Computed values

Q: What does r²SCAN give for Mg2Ir3P [R-3m]?
A: The electric field gradient Vzz at Ir is -21.2 ×10²¹ V/m² and the ηQ(Ir) is 0.35.

Task: estimate the HSE06 + spin-orbit coupling result for CuAsO3 [R-3] (remark: The holes are so heavy that they may hop rather than move in bands, which the calculation assumes).
Answer: 900 K intrinsic carrier concentration 2.3e+18 cm⁻³

Task: estimate the r²SCAN + spin-orbit coupling result for Ca2Mn3CuGe4 [P-4m2].
Answer: magnetocrystalline anisotropy K 0.15 MJ/m³, magnetocrystalline anisotropy energy 0.057 meV per magnetic atom and anisotropy field 1.5 T

Task: estimate the r²SCAN result for NiIrAs6 [C2/m].
Answer: electric field gradient Vzz at Ir -3.19 ×10²¹ V/m² and ηQ(Ir) 0.71

Task: estimate the r²SCAN+U result for CoMnP2O7 [P1] (at 300 K).
Answer: specific-heat-weighted anharmonic phonon linewidth in percent of frequency 5.1

Q: What does r²SCAN+U give for Ni2GaO4 [Fd-3m]?
A: The R at λ = 450 nm is 10 %, the R at λ = 550 nm is 5 %, the R at λ = 633 nm is 39 % and the R at λ = 650 nm is 65 %.

Q: What does r²SCAN give for BaGaSnH [P3m1] (at 600 K)?
A: The lattice contribution to the thermal conductivity parallel to a is 3.5 W/m·K and the κL along b is 3.5 W/m·K.

Q: What does r²SCAN + spin-orbit coupling give for VFeIrAl [F-43m]?
A: The magnetocrystalline anisotropy energy is -1.0 meV per magnetic atom.

Q: What does r²SCAN give for Ti6IrSn [Amm2]?
A: The electric field gradient Vzz at Ir is -8.07 ×10²¹ V/m², the ηQ(Ir) is 0.87, the magnitude of the Ir quadrupole coupling constant is 159 MHz and the highest nuclear quadrupole resonance frequency of iridium is 89.2 MHz.

Task: estimate the r²SCAN result for Mn4CoIrSi2 [P-4m2].
Answer: electric field gradient Vzz at Ir -5.84 ×10²¹ V/m² and ηQ(Ir) 0.00

Q: What does r²SCAN with HSE06 band edges give for Eu on Sc's site in ScWN3 [R3c] (in equilibrium with the phases into which the crystal would decompose)?
A: The formation energy in the 0 charge state with the Fermi level at the valence band maximum is 0.70 eV.

Q: What does GW (G0W0@r²SCAN) give for Cu2GaBSe4 [I-4]?
A: The calculated minimum vertical gap between the valence and conduction bands is 2.13 eV, the calculated band-gap energy (incl. SOC) is 2.09 eV and the calculated lowest direct energy gap with spin–orbit effects is 2.09 eV.

Task: estimate the r²SCAN result for Sc6Ir7Ga16 [Fm-3m].
Answer: lowest plasmon frequency 16.64 eV

Task: estimate the r²SCAN+rVV10 result for Ca3Au2Bi2 [Cmmm].
Answer: electric field gradient Vzz at Au 35.2 ×10²¹ V/m², ηQ(Au) 0.27, magnitude of the Au quadrupole coupling constant 465 MHz and highest nuclear quadrupole resonance frequency of gold 235 MHz

Q: What does r²SCAN + spin-orbit coupling give for Cu6MnTaSe8 [F-43m]?
A: The orbital moment per Mn atom (M ∥ c) is 0.024 Bohr magnetons and the manganese orbital moment m_orb for S ∥ a is 0.023 Bohr magnetons.

Q: What does r²SCAN + spin-orbit coupling give for rhombohedral Cr2Se3?
A: The orbital moment per Se atom (M ∥ c) is 0.009 Bohr magnetons and the selenium orbital moment m_orb for S ∥ a is 0.010 Bohr magnetons.